| crystal | symmetry | theory | energy of formation [eV/atom] |
|---|---|---|---|
| Co4GeSi3 | R3 | PBE | -0.5 |